DFT (PBEsol) predicts that Rh₄Ti₄As₃P (space group Pm, No. 6) has a calculated band gap Eg of 0.00 eV.
SevenNet-0 (machine-learned potential) gives ZrAl₂MgO₆ (space group P3̄m1, No. 164) an elastic stiffness c44 of 92.40 GPa, a Hill-averaged Poisson ratio of 0.329, a polycrystalline longitudinal elastic wave velocity vl of 7.968 km s⁻¹, a polycrystalline transverse sound velocity of 4.021 km s⁻¹ and a Debye temperature from elastic constants of 606.2 K.
optB88-vdW predicts that HgN₃ (space group P2₁/c, No. 14) has a conduction-band effective mass of 1.90 m0.
PET-OMat-S (machine-learned potential) gives Ta3NbC4 (space group Fmm2) an average volume per atom of 11.6 Å³ per atom.
r2SCAN meta-GGA predicts that SrIr3Al2 (space group P6/mmm) has an E_form of -0.73 eV per atom.
mBEEF predicts that TiV₂Si₂C₅ (space group P3m1, No. 156) has an average volume per atom of 11.3 Å³ per atom.
OFR2 gives SnZr₂ (space group I4/mmm, No. 139) a D(E) averaged from about 0.2 eV below to about 0.2 eV above EF of 0.735 states/eV per atom and an energy difference ΔE with respect to the I4/mcm phase of -33.84 meV per atom.
r2SCAN meta-GGA predicts that RuHfK₂O₆ (space group Fm3̄m, No. 225) has an average volume per atom of 12.6 Å³ per atom.
r2SCAN meta-GGA gives Au4In2Sn (space group R-3m) (remark: doubtful: it includes the strain energy of another functional's geometry) an E_form of -0.12 eV per atom.
LC-ωPBE predicts that Sn2BiNbO6 (space group R3) (+3% uniaxial strain along [11-20]) has a calculated smallest direct gap of 7.937 eV.
PET-OMat-S (machine-learned potential) predicts that Pt₄TaLa₂Si₃ (space group P4̄m2, No. 115) (using the Ca₂TaPt₄Si₃ cell parameters) has an elastic stiffness c44 of 79.85 GPa, a Hill-averaged Poisson ratio of 0.362, a polycrystalline longitudinal elastic wave velocity vl of 4.492 km s⁻¹, a polycrystalline transverse sound velocity of 2.089 km s⁻¹ and a Debye temperature from elastic constants of 265.9 K.
r2SCAN meta-GGA predicts that CdBa₂N₂ (space group I4/mmm, No. 139) (uniaxial strain ∥ [110]: +1%) has a hole eff. mass (directional harmonic avg.) of 0.725 m0, an energy relative to the unstrained structure of 0.447 meV per atom and a uniaxial stress (tension positive) of 0.729 GPa.